compound, symmetry, system, functional, remark, result
GaB3N2As2, Pmm2, at 2 GPa, PBE0@PBE, -, theoretical band gap E_g 1.59 eV
tetragonal SnGePb₆, P-42m, "under biaxial strain of +1.5% in the (001) plane, other dimensions fixed", PBE, -, theoretical band gap E_g 0.00 eV
trigonal WVSe₂Te₂, P3m1, -, r²SCAN, -, density of states within about 0.4 eV of the Fermi energy 0.206 states/eV per atom; near-E_F spin polarization -25.06 %; highest spin moment of any atom 1.022 μ_B
tetragonal Al₂RuMo₅, P-4m2, +0.8% (110) biaxial strain, PBEsol, -, theoretical band gap E_g 0.00 eV
inverse spinel magnesium gallate, Imma, -, PBE, doubtful: it includes the strain energy of another functional's geometry, E − E(R3m) -3.38 meV/atom
Mg₂H₂O₃, -, "2D sheet, biaxial in-plane strain ε = +0.75%", PBE, -, ionization potential 3.86 eV
orthorhombic Hf₂Pb₂N₃F₃, Pmmm, under 8 GPa pressure, LDA, -, theoretical band gap E_g 0.00 eV
cubic perovskite cesium tin fluoride, -, -, PET-OMat-S+D3(BJ) (machine-learned potential), -, softest optical mode frequency at q = 0 (negative if unstable) -162.5 cm^-1
hexagonal MoTaS₂Te₂, P-6m2, uniaxially strained by +1.6% along [0001], vdW-DF-cx, -, cell volume per atom 21.8 Å³ per atom
ScH2F, P4/mmm, -, optB88-vdW, -, electron band mass 0.99 mₑ
AlS, -, "sheet, on the lattice of AlSe", HSE06@PBE, -, theoretical band gap E_g 2.54 eV
orthorhombic Zr₂HfN₃, Cmcm, -1% (001) biaxial strain, LAK, -, density of states within about 0.4 eV of the Fermi energy 0.291 states/eV per atom
orthorhombic SbB₆N₇, Fmm2, -, PET-OMat-S+D3(BJ) (machine-learned potential), -, softest optical mode frequency at q = 0 (negative if unstable) -326.1 cm^-1
trigonal AlGaP₂, P3m1, uniaxially strained by +1.5% along [0001], MACE-MPA-0 (machine-learned potential), -, "energy difference ΔE with respect to the unstrained lattice 2.431 meV/atom; σ (uniaxial, tension positive) 2.465 GPa"
hexagonal Nb₂TaC₃, P-6m2, +1.2% (0001) biaxial strain, PBEsol, -, density of states within about 0.4 eV of the Fermi energy 0.431 states/eV per atom; energy difference ΔE with respect to the unstrained lattice 6.580 meV/atom; average in-plane stress (σ_xx + σ_yy)/2 (tensile > 0) 6.603 GPa
monoclinic scandium tantalate, P2₁/c, -, SevenNet-0 (machine-learned potential), without LO-TO splitting, highest optical phonon frequency at Γ 825 cm^-1